rocksalt lead monotelluride (space group No. 225), (110) facet, 9.3-Å-thick slab by revPBE (remark: doubtful: it includes the strain energy of another functional's geometry) => surface energy 0.1 J/m²
cupric telluride (space group No. 225), (110) facet, 7.6-Å-thick slab by PBE+D3(BJ) => surface energy 0.9 J/m²
K8Se3S (space group Pm-3m) by DFT-PBE => transverse speed of sound in a polycrystal 2.019 km/s, elastic Debye temperature 199.5 K
Be3MnCoZn3 (space group P-4m2) by DFT (LDA) => lattice constant a 3.493 Å, lattice constant c 6.721 Å, density 6.827 g/cm³, mean distance to the nearest neighbour 2.383 Å, mean distance from Mn to its 12 nearest neighbours 2.485 Å